Computed values

When Ta₃RhFe₂Al₃ in P6̄2m (in the unit cell of Hf₃RhFe₂Al₃) is calculated with DFT (r2SCAN), the transverse acoustic velocity vT in polycrystalline form is 2.514 km/s and the ΘD (elastic) is 332.3 K. When Al₂Se₃S₂ in Cm is calculated with DFT-PBEsol, the transverse acoustic velocity vT in polycrystalline form is 2.562 km/s and the ΘD (elastic) is 297.7 K. When SrGaTaO5 in C2/c is calculated with DFT-PBEsol, the transverse acoustic velocity vT in polycrystalline form is 2.781 km/s and the ΘD (elastic) is 387.6 K. We ran DFT (LDA) on GaAl₃P₃Sb in R3m and found that its transverse acoustic velocity vT in polycrystalline form is 3.590 km/s and its ΘD (elastic) is 425.2 K.